DFT results

We ran scalar-relativistic r2SCAN on the fluorine–ruthenium neutral-atom pair in isolation (lowest electronic state found, positive if the Ru end is positive) and found that its electric dipole moment at an internuclear distance of 0.2 Å is 0.86 D, its electric dipole moment at an internuclear distance of 0.25 Å is 1.36 D, its electric dipole moment at an internuclear distance of 0.3 Å is 0.97 D, its electric dipole moment at an internuclear distance of 0.35 Å is 0.82 D, its electric dipole moment at an internuclear distance of 0.4 Å is 0.59 D and its electric dipole moment at an internuclear distance of 0.45 Å is -0.10 D.

When the neon–vanadium neutral-atom pair in isolation (lowest electronic state found, positive if the V end is positive) is calculated with scalar-relativistic r2SCAN, the electric dipole moment at an internuclear distance of 2.6 Å is -0.77 D.

We ran ωB97M-V without VV10//ωB97X-D3(BJ) on gaseous SnMe3(iPr) (name: isopropyltrimethyltin) and found that its net dipole moment is 0.17 D.

When the zirconium–thallium neutral-atom pair in isolation (lowest electronic state found, positive if the Tl end is positive) is calculated with scalar-relativistic r2SCAN, the electric dipole moment at an internuclear distance of 1.4 Å is -0.89 D, the electric dipole moment at an internuclear distance of 1.5 Å is -1.12 D, the electric dipole moment at an internuclear distance of 1.6 Å is -3.14 D, the electric dipole moment at an internuclear distance of 1.8 Å is -2.38 D, the electric dipole moment at an internuclear distance of 2 Å is -1.77 D and the electric dipole moment at an internuclear distance of 2.2 Å is -1.90 D.

We ran PBE0-D3(BJ) on gaseous AlMe2(NiPr2) and found that its magnitude of the dipole moment is 0.52 D, its highest occupied molecular orbital (HOMO) energy is -6.08 eV, its calculated HOMO–LUMO gap is 5.72 eV, its zero-point energy (ZPE) is 699.9 kJ/mol, its molar entropy under standard conditions of pressure, 298 K is 507 J/(mol K) and its harmonic frequency of the strongest IR band is 1218 cm^-1.

When gaseous SnCl2(NMe2)2 is calculated with PBE0-D3(BJ), the magnitude of the dipole moment is 2.73 D, the highest occupied molecular orbital (HOMO) energy is -6.69 eV, the calculated HOMO–LUMO gap is 5.11 eV, the zero-point energy (ZPE) is 436.4 kJ/mol, the molar entropy under standard conditions of pressure, 298 K is 498 J/(mol K) and the harmonic frequency of the strongest IR band is 2982 cm^-1.

When an isolated pair of neutral In and La atoms (lowest electronic state found, positive if the La end is positive) is calculated with scalar-relativistic r2SCAN, the electric dipole moment at an internuclear distance of 0.35 Å is 7.74 D, the electric dipole moment at an internuclear distance of 0.4 Å is 2.33 D, the electric dipole moment at an internuclear distance of 0.45 Å is 0.39 D, the electric dipole moment at an internuclear distance of 0.5 Å is -0.64 D, the electric dipole moment at an internuclear distance of 0.6 Å is 0.27 D and the electric dipole moment at an internuclear distance of 0.7 Å is 0.90 D.

When gaseous HfF2Cl (name: chlorodifluorohafnium) is calculated with ωB97M-V without VV10//ωB97X-D3(BJ), the net dipole moment is 0.08 D.

When gaseous C20H34Ge2N4 (SMILES CC[N]1[Ge][N](CC)c2cc3c(cc21)[N](CC(C)(C)C)[Ge][N]3CC(C)(C)C) (from the crystal with space group P21/c, 4 formula units per primitive cell) is calculated with rev-vdW-DF2, the permanent electric dipole moment (μ) is 0.70 D and the mean r(Ge–N) is 1.886 Å.

When gaseous Ta2Br10 (from the crystal with space group C2/m, 3 formula units per primitive cell) is calculated with rev-vdW-DF2, the permanent electric dipole moment (μ) is 0.00 D, the minimum harmonic wave number is 31 cm^-1 and the mean r(Ta–Br) is 2.543 Å.

We ran PBE0-D3(BJ) on gaseous InMe2(OSiMe3) and found that its magnitude of the dipole moment is 2.64 D, its highest occupied molecular orbital (HOMO) energy is -7.21 eV, its calculated HOMO–LUMO gap is 6.30 eV, its zero-point energy (ZPE) is 487.3 kJ/mol, its molar entropy under standard conditions of pressure, 298 K is 530 J/(mol K) and its harmonic frequency of the strongest IR band is 985 cm^-1.

When gaseous TaCl4 is calculated with PBE0-D3(BJ), the molecular dipole is 0.00 D, the highest occupied molecular orbital energy is -5.84 eV, the calculated HOMO-LUMO gap is 2.72 eV, the zero-point energy (ZPE) is 12.6 kJ/mol and the molar entropy in the standard state at 298 K is 382 J/(mol K).